First-principles data

PdAuIn<sub>4</sub>Sb<sub>4</sub> (C222), (010) surface plane, 17.7 Å thick film
functional: PBEsol
electron work function: 4.20 eV

Sc4InN5 (R-3m), neutral N vacancy (site 2 of 3), 30-atom cell, from the pure elements
functional: MACE-MPA-0 (machine-learned potential)
defect formation enthalpy ΔH<sub>f</sub>: 3.64 eV

BAs (P6<sub>3</sub>/mmc), nanosheet, 4 ML
functional: PBE
electron work function: 4.85 eV

Pb4S2SeTe (C2/m), (100) surface, 21.1 Å film
functional: PBEsol
electron affinity: 4.60 eV

TiNbRu<sub>2</sub> (Fm-3m), (110) surface plane, 8.7 Å thick film
functional: LDA
remark: doubtful: it includes the strain energy of another functional's geometry
specific surface energy: 2.49 J/m2

BaS (P6<sub>3</sub>/mmc), (11-20) surface plane, 10.9 Å thick film
functional: MACE-MPA-0 (machine-learned potential)
specific surface energy: 0.58 J/m2

TaNb3O8 (C2/m)
functional: PBE
formation energy per atom: -2.57 eV per atom

kesterite-type Cu<sub>2</sub>ZnSiSe<sub>4</sub>, antimony replacing silicon, 1 out of 4
functional: PBEsol
calculated E<sub>LUMO</sub> − E<sub>HOMO</sub>: 0.000 eV

Ga<sub>3</sub>AlAs<sub>4</sub> (P1), neutral antisite arsenic on the gallium sublattice (site 1 of 3), vs. pure elements, 32 atoms/cell
functional: PBE
defect formation enthalpy ΔH<sub>f</sub>: 1.90 eV

TaWSi<sub>4</sub> (C2/m)
functional: MACE-MPA-0 (machine-learned potential)
formation energy per atom: -0.38 eV per atom

ScIn<sub>3</sub>O<sub>6</sub> (R3)
functional: PBE
remark: doubtful
directional harmonic mean hole mass ⟨1/m<sub>h</sub>*⟩⁻¹: 2.189 m0

Zr<sub>3</sub>NbC<sub>4</sub> (R-3m), (11-20) surface plane, 8.2 Å thick film
functional: PET-MAD-S 1.6 (machine-learned potential)
specific surface energy: 3.44 J/m2

WTaTe<sub>4</sub> (P-6m2), neutral tungsten vacancy defect, vs. pure elements, 24 atoms/cell
functional: rev-vdW-DF2
defect formation enthalpy ΔH<sub>f</sub>: 2.24 eV

InGaP<sub>2</sub> (P3m1)
functional: LDA
a-axis lattice constant: 3.954 angstrom
unit-cell parameter c: 13.10 angstrom

ilmenite CdSnO3 (R-3), (0001) surface, 10.0 Å film
functional: PBE+D3
ionisation energy: 6.55 eV

Ba2Ag2PBi (P-6m2), (11-20) surface, 4.7 Å film
functional: PET-MAD-S 1.6 (machine-learned potential)
specific surface energy: 0.62 J/m2

Hf<sub>2</sub>TaNb<sub>2</sub>CN<sub>4</sub> (Cm)
functional: SCAN
density of states N(E) averaged over approximately E<sub>F</sub> ± 0.4 eV: 0.332 states/eV per atom

SnGe2Se2Te (P3m1)
functional: PET-OMAD-S (machine-learned potential)
bulk modulus B<sub>0</sub>: 41 GPa

Al2TaNbN4O2 (P1), neutral O vacancy (next to 1 Al and 1 Ta), 30-atom cell, from the pure elements
functional: PBEsol
defect formation enthalpy ΔH<sub>f</sub>: 5.91 eV

GeBiSbTe3Se, 2D slab
functional: PBEsol
remark: doubtful: it includes the strain energy of another functional's geometry
ΔE<sub>mix</sub> vs. isostructural 2D GeBiSbTe<sub>4</sub> and 2D GeBiSbSe<sub>4</sub>: 2.338 meV atom⁻¹

HfZrTi2O8 (C222)
functional: LDA
cell volume per atom: 12.4 Å³ per atom

NbWS<sub>2</sub>Se<sub>2</sub> (P-6m2), antimony replacing sulfur, 25% Sb substitution
functional: GFN1-xTB (tight binding)
remark: doubtful: it relaxed to a cell whose proportions differ from the given one's by over 8%
density of states N(E) averaged over approximately E<sub>F</sub> ± 0.4 eV: 0.633 states/eV per atom

NaAlAsI (Fmmm)
functional: PBE
cell volume per atom: 28.1 Å³ per atom

SnCd<sub>2</sub>Se<sub>2</sub>Te (P3m1)
functional: PBE
density of states N(E) averaged over approximately E<sub>F</sub> ± 0.2 eV: 0.141 states/eV per atom

LiPdAgIn (F-43m), (110) surface plane, 4.5 Å thick film
functional: PBE
electron work function: 4.08 eV

NbPbS<sub>2</sub> (P6<sub>3</sub>/mmc), selenium replacing sulfur, 25% Se substitution
functional: r2SCAN
a-axis lattice constant: 3.405 angstrom
unit-cell parameter c: 18.06 angstrom
mean distance between the dopant and its 3 nearest neighbours: 2.591 angstrom
relative variation of the volume per atom: 2.890 %

RbBiO2 (C2/c), (001) surface, 10.1 Å film
functional: SevenNet-0 (machine-learned potential)
specific surface energy: 0.27 J/m2

ZrGe2SiO8 (Cmmm), (010) surface, 9.6 Å film
functional: r2SCAN
mean NN distance: 1.822 angstrom
slab thickness between the outermost nuclei: 8.862 angstrom
shortest interatomic distance d<sub>min</sub>: 1.681 angstrom

half-Heusler HfNiSi
functional: PET-OMat-S (machine-learned potential)
cell volume per atom: 16.0 Å³ per atom

Co<sub>2</sub>HfSi<sub>2</sub> (I4/mmm), (100) surface plane, 7.4 Å thick film
functional: r2SCAN
density of states N(E) averaged over approximately E<sub>F</sub> ± 0.2 eV: 0.842 states/eV per atom

PtPd5Si3 (Amm2), (010) surface, 22.4 Å film
functional: PW91
remark: doubtful: the k-mesh, or the interpolation on it, may be too coarse
density of states N(E) averaged over approximately E<sub>F</sub> ± 0.2 eV: 0.218 states/eV per atom

SnSiGe<sub>2</sub> (P3m1)
functional: optB86b-vdW
density of states N(E) averaged over approximately E<sub>F</sub> ± 0.4 eV: 0.082 states/eV per atom